Computed values

According to r2SCAN, MgPd₃Sc₂ [P3̄m1] has an electronic DOS at the Fermi energy of 0.52 per eV per atom. At the r2SCAN level, Ga₂PdRhSr [I4̄m2] shows an average Bader charge of Sr of 1.40 e, an average Bader charge of Rh of -0.75 e, an average Bader charge of Pd of -0.71 e and an average Bader charge of Ga of 0.03 e.